Within r2SCAN, TaFeRhZn (F-43m) is found to have a Re(ε) at 633 nm of 8.1 and an absorptive part ε2 of the complex permittivity for 633 nm light of 22.
rosenhahnite (Ca3Si3O8(OH)2) was studied in r2SCAN, where its average electron effective mass equals 0.49 m0.
orthorhombic intermetallic Au5CdAl2 (#71) was studied in r2SCAN, where its DOS at EF with SOC equals 0.31 per eV per atom.
Within r2SCAN+rVV10, triclinic C15H11AgCl3N5O3 (#2) is found to have an Ag 4d orbital occupancy per atom of 9.9, a normalized first moment of the occupied Ag 4d projected density of states about the VBM of -1.85 eV, a C 2p orbital occupancy per atom of 2.6, a normalized first moment of the occupied C 2p projected density of states about the VBM of -5.64 eV, an O 2p orbital occupancy per atom of 4.5 and a normalized first moment of the occupied O 2p projected density of states about the VBM of -3.67 eV.
Within r2SCAN+rVV10, Sn4Sb3Se (Cmmm) is found to have an interband ε2 at 3 eV of 10 and an interband ε2 at 5 eV of 2.5.
Within r2SCAN, orthorhombic intermetallic Nb5VMo6 (#71) is found to have a C_abs/V of a small sphere in water (400–700 nm) of 11 μm²/μm³ and a C_abs/V of a small sphere in water (700–1350 nm) of 3.8 μm²/μm³.
rhombohedral rhodium tin boride Rh3SnB (#166) was studied in r2SCAN, where its calculated band gap in the presence of spin-orbit coupling equals 0.00 eV.
monoclinic intermetallic V6CrFe (#12) was studied in r2SCAN, where its average Bader volume of V equals 12.2 Å^3, its average Bader volume of Cr equals 13.9 Å^3 and its average Bader volume of Fe equals 15.5 Å^3.
NiAl2GeO6 (R3) was studied in r2SCAN+U shifted to the HSE06 gap, where its RI (long-wavelength limit) equals 1.85, its electronic dielectric constant equals 3.42, its n(589 nm) equals 1.87, its long-wavelength Δn equals 0.014, its Δn(589 nm) equals 0.014 and its Abbe number (νd) equals 56.
Within GW (G0W0 from r2SCAN), NbVO4 (I41md) is found to have a calculated smallest valence-to-conduction band separation at the same k-point of 0.97 eV, a calculated band gap in the presence of spin-orbit coupling of 0.92 eV, a magnitude of the valence-band-edge exchange splitting of 2.47 eV, a separation of the spin-resolved conduction band edges Ec↑ and Ec↓ of 0.43 eV, a QP weight at the VBM of 0.62 and a Z(CBM) of 0.66.
Within r2SCAN+U+rVV10, trigonal gallium titanium fluoride Ga2TiF6 (#164) is found to have an absolute value of the nuclear quadrupole coupling constant of titanium of 2.04 MHz, a position of the highest-frequency peak in the titanium NQR spectrum of 0.438 MHz, a principal component of the electric field gradient at the fluorine site of 9.30 ×10²¹ V/m² and a fluorine electric field gradient (EFG) asymmetry parameter of 0.01.
Within r2SCAN, Y2FeZnC (P4/mmm) (remark: metallic, and in good metals electrons carry most of the heat) is found to have a B/G ratio of 1.64, a P-wave velocity VP of 5.53 km s⁻¹, a transverse sound velocity of 3.21 km s⁻¹, an average speed of sound of 3.56 km s⁻¹, a Debye temperature TD of 402 K and a minimum lattice thermal conductivity of 0.95 W/(m K).